- BN (space group P-6m2), sheet, 2 layers: r²SCAN+rVV10 average electron effective mass 0.49 m0
- Al6As4BiSb (space group C222): PBE+D3(BJ) average electron effective mass 0.10 m0
- Al2TeSe, sheet: PBEsol average electron effective mass 0.43 m0
- WSSe (space group P-3m1), freestanding sheet, 3 monolayers: LDA (VWN) average electron effective mass 0.54 m0
- CdZn5S4Te2 (space group Cm): PBEsol average electron effective mass 0.12 m0
- CdHgZnTe3 (space group Imm2): PBEsol (remark: doubtful: the gap is so narrow that the bands may be inverted) average electron effective mass 0.03 m0
- ordered SnS0.5Se0.5 (space group Amm2): rev-vdW-DF2 average electron effective mass 0.19 m0
- In2AlGa2As5 (space group P1): PBE+D3(BJ) average electron effective mass 0.03 m0